optB88-vdW//rev-vdW-DF2 gives the reaction Ti(N(CH3)2)3(Cp)* + H* → Ti(N(CH3)2)3* + CpH* on Si-terminated C49-TiSi2(021) (axes a < c < b) (remark: the same calculation in rev-vdW-DF2 missed its lab check; the path may rise further; only an estimate, as no saddle converged) an E<sub>act</sub> vs. separately adsorbed reactants of 1.76 eV. r²SCAN+rVV10 predicts that the reaction B-C + CH3OH → B-OCH3 + H-C of one molecule with one B-C bond in a-SiBCN containing 8 at.% H (Si<sub>28</sub>B<sub>24</sub>N<sub>54</sub>C<sub>8</sub>H<sub>10</sub> cell) (at one 1.65 Å bond picked for a low transition state, with the attacked B bonded to 2 N and 1 C, and the leaving C to 3 B and 1 Si at angles of 103°, 113° and 117° to the bond, at the transition state) (remark: the glass is a bond-switching model) has a partial-Hessian imaginary frequency (remaining host atoms fixed) of 1008 cm⁻¹, a B–C distance (attacked atom to leaving atom) of 2.42 angstrom, a B–O distance (attacked atom to the molecule's O) of 1.50 angstrom, a distance between the O of the molecule and the transferred H of 1.10 angstrom and a distance between the leaving C and the transferred H of 1.61 angstrom. HSE06 on r²SCAN geometries predicts that B on C's site at the C core of the Lomer edge dislocation in SiC (F-43m) (Burgers vector 1/2⟨110⟩, line along ⟨110⟩, glide plane (001), core structure: 5/7 ring, one defect per 12.3 Å of line) (remark: the same calculation in r2SCAN missed its lab check in Si; the crystal between the cell's cores is strongly sheared) has a segregation energy to the dislocation with E<sub>F</sub> at VBM + 0.34 eV, sign chosen so that positive means attraction of 1.98 eV and a segregation energy to the dislocation with E<sub>F</sub> at VBM + 2.18 eV, sign chosen so that positive means attraction of 1.04 eV. r²SCAN+rVV10//rev-vdW-DF2 predicts that CH<sub>3</sub>CH(CH<sub>3</sub>)OH(ads) → CH<sub>3</sub>CH(CH<sub>3</sub>)O(ads) + H(ads) on Ru(0001) with 1.3 nm⁻² of preadsorbed 2,3-dimethylbutadiene (1.59 nm² cell, dmbd: 2,3-dimethylbutadiene) (remark: the same calculation in rev-vdW-DF2 missed its lab check on clean surfaces' barriers; any barrier to entering the layer is left out) has a transition-state energy relative to the gas-phase reactant of -0.39 eV. RPBE//r²SCAN+rVV10 gives the reaction 1/2 N2(g) → N(surface) on initially bare W(110), after adsorbing 10.6 N per nm² (0.85 nm² cell) (remark: r2SCAN+rVV10 missed its lab check; a rebuilt layer, which a real surface needn't reach) a cumulative average reaction energy up to this coverage, starting from zero of -1.18 eV and an average reaction energy from 7.1 per nm² to this coverage of -0.76 eV. PBEsol predicts that atomic bromine adsorbed on the (110) surface of Mo (No. 229) (Br bound to 3 terrace Mo midway between steps, Br–Br spacing 8.1 Å parallel to the steps, which run along [1-11] between 11.5 Å terraces on non-reconstructed vicinal (5 4 -1)) (remark: converged only to about 0.04 eV) has a work function change relative to the clean surface of -0.15 eV. r2SCAN predicts that an In atom (neighbours O at 2.09, 2.13, 2.16 and 2.19 Å; H at 1.84 Å; nearest metal In at 3.19 Å; 1.84 Å from the defect) at an O vacancy with one H 2.5 Å away (charge -1; as H on metal; the missing O was bonded to 3 In; the metals nearest to the vacant site are In at 1.7 Å, In at 2.0 Å, In at 2.5 Å, In at 3.3 Å and In at 4.0 Å) in glassy In<sub>2</sub>O<sub>3</sub> (remark: not checked against measurements; a learned potential made the glass; it may ionize in a larger cell; metals trap two of the electrons, and in HSE06 such forms are almost never as stable as charge +1; without the cell's charged background, about 0.2 eV higher per unit of positive charge; with the core hole its sign may differ) has an initial-state In 1s core-level shift (CLS) from the mean In binding energy in the defect-free film of 0.18 eV and an In 1s binding energy shift in the initial-state approximation, relative to the same atom without the defect of 0.03 eV. RPBE at r²SCAN's lattice predicts that Al<sub>Ti</sub>–H<sub>i</sub> in rutile TiO<sub>2</sub> (No. 136) (defect charge 0, C1 point symmetry) (remark: the perfect host has unstable modes in r2SCAN) has a bond length r(H–O) in the defect centre of 0.982 angstrom, a H...O separation between the hydrogen of the defect and the closest acceptor it points towards of 2.117 angstrom and a ⟨d(Al–O)⟩ over 6 O neighbors of the defect Al of 1.918 angstrom. r2SCAN gives Mg<sub>Ga</sub>–H<sub>i</sub> in zinc-blende GaP (No. 216) (charge 0, Cs symmetry, local vibrational mode: the 4th highest of 6, mainly a stretch of P-Mg) (remark: the cell may be too small) a wave number within the harmonic approximation of 455 cm⁻¹ and a harmonic wavenumber ν̃ of the ²⁶Mg-labelled defect (²⁶Mg replacing ²⁴Mg) of 447 cm⁻¹. HSE06 gives Ge<sub>Al</sub>–Li<sub>Al</sub> in wurtzite AlN (No. 186) (charge +1, spin 1, about C1 symmetry, nucleus: Al with 4 N at 1.86 to 1.89 Å, 1.89 Å from the atom with the most spin) (remark: the ground state is unsure; the isotropic part lacks core polarization) a principal ²⁷Al hyperfine coupling of smallest magnitude of -12.7 MHz, an aluminum-27 A-tensor principal value ranked second by magnitude of -14.1 MHz and a principal ²⁷Al hyperfine coupling of largest magnitude of -14.5 MHz. r²SCAN on HSE06 geometries gives Sc<sub>Zr</sub>–Sc<sub>Zr</sub> in monoclinic ZrO<sub>2</sub> (No. 14) (charge -1, spin 1/2, about C1 symmetry, nucleus: O with 2 Zr at 2.02 to 2.13 Å and 1 Sc at 2.06 Å, 2.79 Å from the atom with the most spin) (remark: this charge is never the stable one; in a test radical the isotropic part was over 25% off the all-electron value) an isotropic part of the ¹⁷O hyperfine tensor of -7.19 MHz and an electron–nuclear dipolar coupling constant T for ¹⁷O (A∥ = A<sub>iso</sub> + 2T) of -6.46 MHz. optB86b-vdW on r²SCAN geometries gives Ru migration by the vacancy mechanism in Mo3Al (Pm-3n) (on Mo's site, paired with a vacancy of Mo) (remark: not checked against measurements; an upper bound; activation energies built on it missed their lab check) an energy barrier for migration parallel to [001] of 3.25 eV, an upper bound on the barrier to 3D long-range migration, E<sub>m</sub> of 3.34 eV and a highest saddle-point energy for solute jumps, relative to the most stable solute–vacancy pair of 3.02 eV. RPBE gives a Si DB backed by three O atoms near the Si(001)/SiO<sub>2</sub> interface (3.1 Å into the amorphous SiO2 from interface 1, total charge 0, reaction: Si• + H2O → Si-OH + H) (remark: one path at one site in one model; the bonds that change differ from those named; the released atom ends up bonded, not free; not checked against measurements) an energy of the transition state with respect to the neutral dangling bond plus free H<sub>2</sub>O of 0.37 eV and an energy of the final state with respect to the neutral dangling bond plus free H<sub>2</sub>O of -1.15 eV. r2SCAN gives Va<sub>S</sub>–Va<sub>S</sub> in zinc-blende ZnS (No. 216) (net charge +2 e) a net atomic charge from Bader analysis for one S atom 3.7 Å from the center of the defect of -0.93 e, a net atomic charge from Bader analysis for one S atom 3.8 Å from the center of the defect of -0.93 e, a net atomic charge from Bader analysis for one Zn atom 3.9 Å from the center of the defect of 0.91 e, a net atomic charge from Bader analysis for one Zn atom 4.0 Å from the center of the defect of 0.91 e, an average net Bader charge of 2 zinc atoms at a distance of 4.2 Å from the defect centre of 0.94 e and a net atomic charge from Bader analysis for one Zn atom 4.3 Å from the center of the defect of 0.95 e. binary-encounter-Bethe (BEB) theory on G0W0 levels//ωB97X-D3(BJ) predicts that gaseous Ta(NEt)F3 (name: (ethylimido)trifluorotantalum) (remark: not checked against measurements) has an electron-impact TICS at 100 eV of 15.2 Å², an electron-impact TICS at 200 eV of 12.9 Å², an electron-impact TICS at 500 eV of 8.07 Å² and an electron-impact TICS at 1000 eV of 5.02 Å². HSE06+D3(BJ) + transition-state theory with a kT/h prefactor predicts that an O dangling bond (backed by two Hf) near the interface of amorphous HfO2 on monolayer MoS2 (1.2 Å into the amorphous HfO2 from interface 1, total charge 0, reaction: O-H → bare O + H on a nearby anion) (remark: one path at one site in one model; not checked against measurements) has a log10 of the forward rate constant (s⁻¹) from the ZPE-corrected barrier at 125 °C of 3.8 and a log10 of the forward rate constant (s⁻¹) from the ZPE-corrected barrier at 400 °C of 7.8.